Simulation summary

crystal & system & theory & remark & ¹⁷O quadrupole coupling C_Q (eQV_zz/h) [MHz] \\
\hline
amorphous InGaZnO4 generated with a cooling rate of 270 K/ps & O atom (bonded to 2 Ga and 1 Zn; 1.91 Å from the defect) at an O vacancy (charge +2; the missing O was bonded to 1 In, 1 Ga and 2 Zn; nearest metals In at 2.4 Å, Zn at 2.4 Å, Ga at 2.6 Å, Zn at 3.0 Å and Zn at 3.2 Å) & HSE06 on r2SCAN geometries & such values missed their lab check; a learned potential made the glass & 4.31 \\